Relaxed structures from a DFT study of an ordered monolayer of the phosphonic acid C6H2F5O3P (R-PO(OH)2 → RPO3H* + ½ H2, R = pentafluorophenyl) on bare Al(111)

They can include metastable forms, forms that only their symmetry keeps from distorting, and reference structures, such as a clean host or a free molecule. Many lattices were held, and may come from another functional. Learned potentials proposed many of the starting structures, and made any amorphous part.

A slab (28 Al, 12 C, 10 F, 2 H, 6 O and 2 P atoms), relaxed in rev-vdW-DF2 with the first 14 atoms held:
60
Lattice="-9.8709 -2.4424 0 0 -4.8848 0 0 0 36" pbc="T T F"
Al -7.051 -5.699 1
Al -4.23 -5.699 1
Al -8.461 -3.257 1
Al -5.641 -3.257 1
Al -2.82 -3.257 1
Al 0 -3.257 1
Al -1.41 -0.814 1
Al -8.461 -6.513 3.303
Al -7.051 -4.071 3.303
Al -4.23 -4.071 3.303
Al -1.41 -4.071 3.303
Al -5.641 -1.628 3.303
Al -2.82 -1.628 3.303
Al 0 -1.628 3.303
Al -8.495 -4.908 5.583
Al -5.605 -4.864 5.607
Al -2.825 -4.925 5.623
Al -0.048 -4.859 5.607
Al -7.035 -2.475 5.574
Al -4.257 -2.425 5.648
Al -1.397 -2.419 5.652
Al -7.025 -5.749 7.809
Al -8.483 -3.273 7.831
Al -2.844 -3.324 7.866
Al -9.8 -5.726 8.197
Al -1.42 -0.824 8.223
Al -4.229 -5.756 8.263
Al -5.705 -3.332 8.259
O -9.758 -5.472 10.094
O -4.296 -1.105 10.175
O -1.423 -0.979 10.222
O -5.811 -3.189 10.265
H -6.493 -4.834 10.836
O -6.709 -5.804 10.933
H -2.037 -4.217 10.895
P -0.976 -2.299 10.87
P -5.42 -1.843 10.891
O -2.223 -3.251 11.079
F -8.777 -2.739 11.542
C -0.387 -1.871 12.527
F -3.481 -5.129 12.649
C -9.324 -3.276 12.649
C -4.971 -2.111 12.635
F -6.459 -3.969 12.894
C -4.099 -1.248 13.311
C -5.573 -3.092 13.427
F -1.706 -3.477 13.729
C -0.841 -2.438 13.724
C -8.925 -2.773 13.881
F -8.053 -6.626 13.952
C -3.849 -1.347 14.677
C -5.343 -3.219 14.793
C -0.426 -1.978 14.972
C -9.409 -3.35 15.054
F -3.025 -5.355 15.291
C -4.469 -2.343 15.429
F -5.984 -4.172 15.503
F -0.891 -2.56 16.095
F -9.011 -2.884 16.247
F -4.237 -2.446 16.743

A slab (28 Al, 12 C, 10 F, 2 H, 6 O and 2 P atoms), relaxed in rev-vdW-DF2 with the first 14 atoms held:
60
Lattice="-9.8709 -2.4424 0 0 -4.8848 0 0 0 36" pbc="T T F"
Al -7.051 -5.699 1
Al -4.23 -5.699 1
Al -8.461 -3.257 1
Al -5.641 -3.257 1
Al -2.82 -3.257 1
Al 0 -3.257 1
Al -1.41 -0.814 1
Al -8.461 -6.513 3.303
Al -7.051 -4.071 3.303
Al -4.23 -4.071 3.303
Al -1.41 -4.071 3.303
Al -5.641 -1.628 3.303
Al -2.82 -1.628 3.303
Al 0 -1.628 3.303
Al -8.488 -4.862 5.587
Al -5.641 -4.868 5.57
Al -2.78 -4.858 5.644
Al -7.063 -2.481 5.62
Al -4.243 -2.479 5.608
Al -1.459 -2.413 5.625
Al -0.002 -0.026 5.629
Al -7.055 -5.677 7.803
Al -4.24 -5.72 7.833
Al -0.026 -3.233 7.874
Al -2.858 -3.256 8.212
Al -8.489 -3.223 8.214
Al -1.376 -0.839 8.222
Al -5.646 -3.264 8.271
O -1.441 -0.677 10.143
O -2.903 -3.453 10.22
O -5.808 -3.348 10.219
O -8.373 -3.178 10.178
H -8.077 -5.778 10.653
O -7.178 -5.383 10.744
O -3.912 -5.712 10.759
P -2.592 -4.827 10.816
P -7.133 -3.789 10.827
H -3.738 -1.809 10.757
F -8.814 -6.589 12.53
C -2.246 -4.645 12.588
C -7.141 -3.438 12.609
F -0.75 -1.637 12.643
F -3.765 -2.801 12.793
F -5.534 -5.172 12.969
C -7.925 -2.455 13.228
C -1.416 -0.648 13.285
C -2.905 -3.684 13.363
C -6.32 -4.19 13.464
C -7.86 -2.203 14.596
C -2.744 -3.582 14.74
C -1.245 -0.573 14.665
C -6.262 -3.978 14.837
F -8.629 -6.123 15.147
F -0.443 -1.453 15.304
C -1.908 -4.477 15.401
C -7.025 -2.964 15.411
F -3.403 -2.631 15.438
F -5.475 -4.755 15.613
F -1.741 -4.399 16.728
F -6.974 -2.734 16.729

A slab (28 Al, 12 C, 10 F, 2 H, 6 O and 2 P atoms), relaxed in rev-vdW-DF2 with the first 14 atoms held:
60
Lattice="-5.6405 -4.8848 0 1.4101 -7.3272 0 0 0 36" pbc="T T F"
Al -4.23 -10.584 1
Al -2.82 -8.141 1
Al 0 -8.141 1
Al -4.23 -5.699 1
Al -1.41 -5.699 1
Al -2.82 -3.257 1
Al 0 -3.257 1
Al -4.23 -8.956 3.303
Al -1.41 -8.956 3.303
Al -2.82 -6.513 3.303
Al 0 -6.513 3.303
Al -4.23 -4.071 3.303
Al -1.41 -4.071 3.303
Al 0 -1.628 3.303
Al -2.82 -9.74 5.588
Al -1.445 -7.327 5.645
Al -5.622 -4.912 5.597
Al -2.847 -4.944 5.63
Al -0.042 -4.884 5.609
Al -1.389 -2.461 5.599
Al -4.238 -7.348 5.733
Al -4.224 -10.597 7.825
Al -2.803 -3.284 7.83
Al 0.019 -8.165 7.911
Al -1.385 -5.768 8.141
Al -0.016 -3.252 8.151
Al -2.768 -8.225 8.318
Al -4.261 -5.673 8.307
O -1.432 -5.765 10.133
O 0.043 -3.248 10.135
O -4.013 -5.586 10.241
O -3.016 -8.313 10.251
H 0.271 -5.754 10.709
H -1.666 -3.259 10.716
O -4.432 -10.304 10.808
P -4.36 -8.72 10.835
P -2.672 -5.181 10.831
O -2.604 -3.596 10.802
F -0.472 -6.765 12.479
F -0.926 -2.257 12.481
C -4.47 -8.315 12.603
C -2.563 -5.581 12.598
F -2.337 -9.31 12.976
F -4.692 -4.577 12.967
C -1.445 -6.175 13.204
C 0.053 -2.835 13.208
C -3.478 -8.791 13.475
C -3.551 -5.096 13.468
C -1.271 -6.193 14.589
C -0.114 -2.802 14.592
C -3.603 -8.733 14.859
C -3.422 -5.141 14.852
F -0.157 -6.724 15.127
F -1.227 -2.267 15.13
C -4.762 -8.2 15.424
C -2.261 -5.67 15.418
F -4.415 -4.703 15.649
F -2.605 -9.161 15.656
F -4.901 -8.145 16.757
F -2.119 -5.712 16.751

A slab (28 Al, 12 C, 10 F, 2 H, 6 O and 2 P atoms), relaxed in rev-vdW-DF2 with the first 14 atoms held:
60
Lattice="-5.6405 -4.8848 0 1.4101 -7.3272 0 0 0 36" pbc="T T F"
Al -4.23 -10.584 1
Al -2.82 -8.141 1
Al 0 -8.141 1
Al -4.23 -5.699 1
Al -1.41 -5.699 1
Al -2.82 -3.257 1
Al 0 -3.257 1
Al -4.23 -8.956 3.303
Al -1.41 -8.956 3.303
Al -2.82 -6.513 3.303
Al 0 -6.513 3.303
Al -4.23 -4.071 3.303
Al -1.41 -4.071 3.303
Al 0 -1.628 3.303
Al -2.822 -9.752 5.604
Al -1.446 -7.321 5.627
Al -5.615 -4.907 5.58
Al -2.838 -4.931 5.634
Al -0.043 -4.883 5.623
Al -1.399 -2.477 5.598
Al -4.254 -7.353 5.757
Al -4.201 -10.589 7.835
Al 0.039 -8.196 7.828
Al -2.784 -3.296 7.915
Al -2.76 -8.223 8.163
Al -4.213 -5.659 8.18
Al -1.363 -5.734 8.157
Al -0.04 -3.303 8.322
O -2.912 -8.06 10.124
O -1.242 -5.767 10.056
O -4.242 -5.842 10.167
O 0.221 -3.2 10.254
P -4.164 -7.31 10.671
H -5.351 -4.675 10.685
O 1.138 -6.291 10.848
H -1.586 -8.156 10.934
P -0.389 -6.392 11.128
O -0.702 -7.906 11.392
F -2.001 -3.715 11.611
F -3.349 -9.563 12.525
C -3.946 -7.257 12.482
C -0.73 -5.48 12.652
F -4.336 -4.9 12.705
C -1.418 -4.253 12.69
C -3.579 -8.415 13.187
C -4.087 -6.099 13.264
F 0.346 -7.181 13.931
C -0.292 -5.992 13.883
C -1.563 -3.543 13.883
F -2.171 -2.344 13.883
C -3.432 -8.449 14.571
C -3.936 -6.102 14.65
C -0.486 -5.329 15.091
C -1.101 -4.077 15.084
F -3.14 -9.599 15.204
C -3.614 -7.283 15.312
F -4.076 -4.962 15.353
F -0.065 -5.869 16.249
F -1.257 -3.394 16.228
F -3.47 -7.296 16.644

A slab (28 Al, 12 C, 10 F, 2 H, 6 O and 2 P atoms), relaxed in rev-vdW-DF2 with the first 14 atoms held:
60
Lattice="-9.8709 -2.4424 0 0 -4.8848 0 0 0 36" pbc="T T F"
Al -7.051 -5.699 1
Al -4.23 -5.699 1
Al -8.461 -3.257 1
Al -5.641 -3.257 1
Al -2.82 -3.257 1
Al 0 -3.257 1
Al -1.41 -0.814 1
Al -8.461 -6.513 3.303
Al -7.051 -4.071 3.303
Al -4.23 -4.071 3.303
Al -1.41 -4.071 3.303
Al -5.641 -1.628 3.303
Al -2.82 -1.628 3.303
Al 0 -1.628 3.303
Al -8.453 -4.904 5.564
Al -5.655 -4.866 5.634
Al -2.806 -4.862 5.642
Al -4.238 -2.476 5.624
Al -7.019 -2.414 5.621
Al -1.471 -2.411 5.641
Al -0.036 -0.035 5.556
Al -0.037 -3.351 7.784
Al -8.455 -3.309 7.82
Al -4.188 -5.735 7.89
Al -7.114 -5.7 8.136
Al -5.637 -3.262 8.21
Al -2.817 -3.357 8.343
Al -1.339 -0.882 8.384
O -7.23 -5.85 10.133
O -2.535 -3.333 10.267
O -5.682 -3.019 10.299
O -1.184 -1.167 10.3
O -0.052 -3.456 10.534
H -8.994 -5.556 10.621
O -4.759 -5.601 10.733
H -4.944 -4.617 10.762
P -1.338 -2.582 10.848
P -6.045 -1.638 10.84
F -7.878 -4.705 12.549
F -2.901 -5.568 12.648
C -6.389 -1.707 12.619
C -1.467 -2.588 12.658
F -0.039 -4.513 12.946
F -4.857 -3.52 12.94
C -7.208 -5.651 13.259
C -2.272 -1.661 13.332
C -0.838 -3.549 13.466
C -5.71 -2.6 13.459
C -7.36 -5.609 14.641
C -2.463 -1.688 14.71
C -0.995 -3.58 14.849
C -5.85 -2.584 14.842
F -8.152 -4.674 15.213
F -3.26 -5.658 15.308
C -6.683 -6.526 15.443
C -1.818 -2.653 15.48
F -0.351 -4.516 15.583
F -5.177 -3.469 15.608
F -6.825 -6.497 16.774
F -1.981 -2.681 16.809

A slab (32 Al, 12 C, 10 F, 2 H, 6 O and 2 P atoms), relaxed in rev-vdW-DF2 with the first 16 atoms held:
64
Lattice="-11.281 0 0 0 -4.8848 0 0 0 36" pbc="T T F"
Al -8.461 -3.257 1
Al -5.641 -3.257 1
Al -2.82 -3.257 1
Al 0 -3.257 1
Al -9.871 -0.814 1
Al -7.051 -0.814 1
Al -4.23 -0.814 1
Al -1.41 -0.814 1
Al -9.871 -4.071 3.303
Al -7.051 -4.071 3.303
Al -4.23 -4.071 3.303
Al -1.41 -4.071 3.303
Al -8.461 -1.628 3.303
Al -5.641 -1.628 3.303
Al -2.82 -1.628 3.303
Al 0 -1.628 3.303
Al -9.888 -2.457 5.633
Al -4.247 -2.457 5.634
Al -8.446 -0.011 5.637
Al -2.806 -0.011 5.637
Al -5.679 -4.846 5.668
Al -0.039 -4.845 5.667
Al -7.013 -2.401 5.692
Al -1.372 -2.4 5.691
Al -8.439 -3.28 7.883
Al -2.798 -3.279 7.883
Al -9.898 -0.827 7.866
Al -4.258 -0.828 7.867
Al -7.098 -0.809 8.221
Al -1.456 -0.807 8.219
Al -11.233 -3.274 8.291
Al -5.593 -3.276 8.292
O -7.079 -0.989 10.123
O -1.433 -0.984 10.121
O -11.248 -3.104 10.273
O -5.612 -3.109 10.275
P -6.07 -1.798 10.933
P -0.425 -1.794 10.932
H -10.579 -4.823 11.065
H -4.944 -4.826 11.065
F -8.537 -3.332 11.207
F -2.891 -3.33 11.192
O -10.448 -0.899 11.284
O -4.811 -0.903 11.281
C -8.077 -2.926 12.411
C -2.435 -2.927 12.398
C -6.873 -2.218 12.496
C -1.233 -2.217 12.492
F -10.036 -3.835 13.382
F -4.399 -3.838 13.359
C -8.847 -3.219 13.526
C -3.209 -3.223 13.51
C -6.463 -1.852 13.785
C -0.828 -1.855 13.782
F -10.939 -1.218 14.001
F -5.29 -1.219 13.998
C -8.418 -2.831 14.793
C -2.786 -2.84 14.78
C -1.582 -2.154 14.917
C -7.213 -2.145 14.923
F -9.168 -3.108 15.871
F -3.542 -3.12 15.853
F -6.774 -1.772 16.14
F -1.148 -1.786 16.137

A slab (32 Al atoms), relaxed in rev-vdW-DF2 with the first 16 atoms held:
32
Lattice="-11.281 0 0 0 -4.8848 0 0 0 36" pbc="T T F"
Al -8.461 -3.257 1
Al -5.641 -3.257 1
Al -2.82 -3.257 1
Al 0 -3.257 1
Al -9.871 -0.814 1
Al -7.051 -0.814 1
Al -4.23 -0.814 1
Al -1.41 -0.814 1
Al -9.871 -4.071 3.303
Al -7.051 -4.071 3.303
Al -4.23 -4.071 3.303
Al -1.41 -4.071 3.303
Al -8.461 -1.628 3.303
Al -5.64 -1.628 3.303
Al -2.82 -1.628 3.303
Al 0 -1.628 3.303
Al -8.46 -4.871 5.68
Al -5.64 -4.87 5.682
Al -2.819 -4.87 5.683
Al 0 -4.87 5.681
Al -9.871 -2.428 5.681
Al -7.051 -2.428 5.681
Al -4.23 -2.428 5.682
Al -1.41 -2.428 5.681
Al -8.461 -3.247 8.038
Al -5.64 -3.247 8.039
Al -2.82 -3.247 8.04
Al 0 -3.247 8.039
Al -9.871 -0.804 8.038
Al -7.05 -0.804 8.039
Al -4.23 -0.804 8.042
Al -1.41 -0.804 8.04

A slab (32 Al, 12 C, 10 F, 2 H, 6 O and 2 P atoms), relaxed in rev-vdW-DF2 with the first 16 atoms held:
64
Lattice="-2.8203 9.7696 0 -5.6405 0 0 0 0 36" pbc="T T F"
Al -5.641 1.628 1
Al -2.82 1.628 1
Al -4.23 4.071 1
Al -1.41 4.071 1
Al -5.641 6.513 1
Al -2.82 6.513 1
Al -7.051 8.956 1
Al -4.23 8.956 1
Al -4.23 0.814 3.303
Al -1.41 0.814 3.303
Al -5.641 3.257 3.303
Al -2.82 3.257 3.303
Al -7.051 5.699 3.303
Al -4.23 5.699 3.303
Al -5.641 8.141 3.303
Al -2.82 8.141 3.303
Al -2.86 0 5.606
Al -1.4 2.429 5.643
Al -4.269 2.474 5.637
Al -2.834 4.872 5.629
Al -4.268 7.33 5.639
Al -5.623 0.013 5.692
Al -5.617 4.927 5.666
Al -7.046 7.351 5.661
Al -2.965 1.588 7.901
Al -1.405 4.068 7.929
Al -2.83 6.502 7.9
Al -4.362 8.941 7.924
Al -5.795 1.625 8.225
Al -4.189 4.036 8.344
Al -5.666 6.522 8.362
Al -7.154 8.916 8.528
O -5.908 1.569 10.119
O -4.146 4.144 10.35
O -5.443 6.365 10.258
O -7.41 9.155 10.455
P -4.983 0.757 11.023
P -4.431 5.506 11.007
H -2.968 7.188 10.979
H -3.751 2.553 11.097
O -3.042 6.237 11.227
O -3.688 1.591 11.376
F -4.557 8.856 11.374
F -1.195 3.918 11.656
C -4.217 9.478 12.529
C -0.244 0.5 12.571
C -5.104 5.218 12.657
C -6.287 4.472 12.759
F -6.152 8.519 13.535
C -5.047 9.294 13.626
C -5.599 1.11 13.799
C -4.603 5.76 13.847
F -3.478 6.517 13.867
F -4.512 1.901 13.961
F -2.444 3.564 14.022
C -1.297 4.276 13.969
C -1.919 0.154 14.83
C -0.776 0.947 14.917
C -6.414 4.829 15.137
C -5.237 5.572 15.075
F -2.725 0.003 15.892
F -0.476 1.572 16.072
F -4.723 6.117 16.193
F -1.408 4.654 16.305

A slab (32 Al, 12 C, 10 F, 2 H, 6 O and 2 P atoms), relaxed in rev-vdW-DF2 with the first 16 atoms held:
64
Lattice="-8.4608 4.8848 0 -2.8203 -4.8848 0 0 0 36" pbc="T T F"
Al -2.82 -3.257 1
Al -7.051 -0.814 1
Al -4.23 -0.814 1
Al -1.41 -0.814 1
Al -8.461 1.628 1
Al -5.641 1.628 1
Al -2.82 1.628 1
Al -7.051 4.071 1
Al -5.641 -1.628 3.303
Al -2.82 -1.628 3.303
Al -9.871 0.814 3.303
Al -7.051 0.814 3.303
Al -4.23 0.814 3.303
Al -1.41 0.814 3.303
Al -8.461 3.257 3.303
Al -5.641 3.257 3.303
Al -4.259 -2.471 5.644
Al -1.427 -2.436 5.647
Al -7.03 2.478 5.649
Al -7.003 -2.424 5.689
Al -8.445 -0.021 5.697
Al -5.665 0.015 5.652
Al -2.804 0 5.663
Al -8.448 4.835 5.692
Al -2.914 -3.314 7.927
Al -4.287 -0.782 7.916
Al -8.475 1.662 7.926
Al -5.618 1.787 7.944
Al -1.536 -0.871 8.257
Al -5.674 -3.224 8.387
Al -9.885 -0.763 8.437
Al -7.015 -0.609 8.476
O -1.469 -1.018 10.154
O -5.744 -3.089 10.371
O -6.765 -0.724 10.388
O -7.369 4.014 10.405
H -6.076 2.828 10.948
P -8.753 4.302 11.023
H -4.126 -3.553 11.064
P -6.705 -2.093 11.052
O -5.341 2.171 11.121
F -8.665 1.401 11.279
O -3.254 -3.934 11.381
C -8.814 1.988 12.483
C -8.838 3.385 12.575
C -6.2 -2.012 12.789
F -6.217 0.374 12.931
F -3.335 0.481 12.88
C -6.092 -0.828 13.525
F -8.921 -0.177 13.469
C -3.248 1.678 13.513
C -8.922 1.171 13.599
C -8.942 3.928 13.86
F -3.292 -4.502 14.06
C -5.889 -0.826 14.903
C -9.025 1.74 14.864
C -3.04 1.653 14.886
C -9.028 3.128 14.999
F -2.931 0.479 15.539
C -5.769 -2.031 15.591
F -5.833 0.345 15.573
F -9.118 0.951 15.948
F -9.098 3.681 16.223
F -5.572 -2.039 16.916

A slab (32 Al, 12 C, 10 F, 2 H, 6 O and 2 P atoms), relaxed in rev-vdW-DF2 with the first 16 atoms held:
64
Lattice="-8.4608 4.8848 0 -2.8203 -4.8848 0 0 0 36" pbc="T T F"
Al -2.82 -3.257 1
Al -7.051 -0.814 1
Al -4.23 -0.814 1
Al -1.41 -0.814 1
Al -8.461 1.628 1
Al -5.641 1.628 1
Al -2.82 1.628 1
Al -7.051 4.071 1
Al -5.641 -1.628 3.303
Al -2.82 -1.628 3.303
Al -9.871 0.814 3.303
Al -7.051 0.814 3.303
Al -4.23 0.814 3.303
Al -1.41 0.814 3.303
Al -8.461 3.257 3.303
Al -5.641 3.257 3.303
Al -5.673 0.004 5.639
Al -2.828 0.015 5.633
Al -7.064 2.474 5.635
Al -4.215 -2.497 5.709
Al -7.007 -2.428 5.655
Al -1.434 -2.443 5.664
Al -11.229 0.013 5.676
Al -8.452 -0.041 5.712
Al -4.285 -0.783 7.907
Al -1.412 -0.757 7.929
Al -8.539 1.653 7.938
Al -5.657 1.738 7.906
Al -2.897 1.651 8.224
Al -7.034 -0.701 8.342
Al -2.828 -3.193 8.424
Al -7.128 4.058 8.438
O -2.821 1.571 10.122
O -9.678 -0.896 10.342
O -7.12 -0.54 10.331
O -3.087 -3.109 10.382
P -4.474 -2.864 10.998
P -8.466 -0.28 11.034
H -5.514 -0.951 11.092
H -9.615 1.572 11.071
F -1.511 -0.891 11.21
O -8.675 1.281 11.2
O -4.64 -1.342 11.391
F -5.583 1.721 11.794
C -1.722 -0.325 12.418
C -4.588 -3.816 12.531
C -8.307 -0.958 12.701
C -5.463 2.535 12.866
F -1.958 -2.506 13.34
C -1.91 -1.166 13.507
C -4.794 -3.302 13.817
F -8.086 1.158 13.825
C -8.162 -0.191 13.868
F -4.851 -1.97 14.042
C -5.327 1.939 14.114
F -5.312 0.594 14.228
C -2.105 -0.623 14.775
C -2.121 0.76 14.933
C -8.045 -0.769 15.13
C -5.23 2.729 15.258
F -2.295 -1.432 15.829
F -7.899 0.009 16.218
F -2.302 1.298 16.154
F -5.133 2.156 16.465

A slab (20 Al, 6 C, 5 F, 1 H, 3 O and 1 P atoms), relaxed in rev-vdW-DF2 with the first 10 atoms held:
36
Lattice="-7.0507 2.4424 0 0 -4.8848 0 0 0 36" pbc="T T F"
Al -2.82 -3.257 1
Al 0 -3.257 1
Al -4.23 -0.814 1
Al -1.41 -0.814 1
Al -5.64 1.628 1
Al -1.41 -4.071 3.303
Al -5.64 -1.628 3.303
Al -2.82 -1.628 3.303
Al 0 -1.628 3.303
Al -4.23 0.814 3.303
Al -1.44 -2.461 5.642
Al -5.626 -0.026 5.621
Al -0.012 -0.015 5.621
Al -4.206 -2.424 5.655
Al -2.856 0.023 5.684
Al -0.041 -3.311 7.949
Al -5.643 1.596 7.91
Al -1.456 -0.872 7.977
Al -4.3 -0.877 8.3
Al -2.786 -3.287 8.441
O -4.424 -0.683 10.197
O -2.825 -3.536 10.361
P -3.8 0.411 11.053
O -4.901 1.341 11.714
F -0.754 0.14 11.877
H -5.651 0.888 12.153
C -3.009 -0.465 12.43
C -1.63 -0.567 12.625
F -5.171 -1.154 13.154
C -3.824 -1.232 13.272
C -1.097 -1.407 13.6
F -6.806 0.965 13.781
C -3.314 -2.097 14.232
C -1.932 -2.187 14.393
F -4.133 -2.852 14.991
F -1.409 -3.023 15.309

A slab (20 Al, 6 C, 5 F, 1 H, 3 O and 1 P atoms), relaxed in rev-vdW-DF2 with the first 10 atoms held:
36
Lattice="-7.0507 2.4424 0 0 -4.8848 0 0 0 36" pbc="T T F"
Al -2.82 -3.257 1
Al 0 -3.257 1
Al -4.23 -0.814 1
Al -1.41 -0.814 1
Al -5.64 1.628 1
Al -1.41 -4.071 3.303
Al -5.64 -1.628 3.303
Al -2.82 -1.628 3.303
Al 0 -1.628 3.303
Al -4.23 0.814 3.303
Al -1.441 -2.458 5.63
Al -5.625 -0.028 5.622
Al -0.009 -0.013 5.623
Al -4.208 -2.424 5.659
Al -2.859 0.021 5.677
Al -0.03 -3.301 7.946
Al -5.65 1.602 7.921
Al -1.461 -0.86 7.956
Al -2.804 -3.272 8.339
Al -4.317 -0.854 8.385
O -2.793 -3.491 10.24
O -4.372 -0.655 10.33
P -3.798 0.583 11.048
H -4.913 -2.433 11.187
O -4.973 1.526 11.542
F -0.799 -4.196 12.02
C -3.012 -0.087 12.532
C -1.631 -0.062 12.771
F -5.137 -0.911 13.209
C -3.797 -0.871 13.389
C -1.056 -0.818 13.796
F -6.784 1.668 14.025
C -3.246 -1.651 14.399
C -1.864 -1.627 14.593
F -4.021 -2.43 15.178
F -1.313 -2.382 15.56

A slab (20 Al, 6 C, 5 F, 1 H, 3 O and 1 P atoms), relaxed in rev-vdW-DF2 with the first 10 atoms held:
36
Lattice="-7.0507 2.4424 0 0 -4.8848 0 0 0 36" pbc="T T F"
Al -2.82 -3.257 1
Al 0 -3.257 1
Al -4.23 -0.814 1
Al -1.41 -0.814 1
Al -5.64 1.628 1
Al -1.41 -4.071 3.303
Al -5.64 -1.628 3.303
Al -2.82 -1.628 3.303
Al 0 -1.628 3.303
Al -4.23 0.814 3.303
Al -4.238 -2.455 5.625
Al -5.679 -0.022 5.621
Al -2.814 -0.018 5.63
Al -0.046 -4.866 5.65
Al -1.392 -2.422 5.687
Al -4.258 -0.854 7.944
Al -5.683 1.612 7.924
Al -2.827 -3.299 7.954
Al -1.477 -0.825 8.317
Al -7.018 -0.849 8.384
O -1.499 -1.041 10.217
O -6.97 -0.645 10.334
P -0.496 -1.842 11.037
H -6.449 -2.405 11.179
O -6.375 1.551 11.524
F -3.507 -1.776 11.969
C -1.284 -2.489 12.529
C -2.668 -2.48 12.757
F -6.203 -0.821 13.243
C -0.492 -3.225 13.422
C -3.234 -3.198 13.813
F -4.56 -3.176 14.026
C -1.034 -3.958 14.471
C -2.417 -3.948 14.658
F -0.247 -4.676 15.294
F -2.964 0.226 15.659
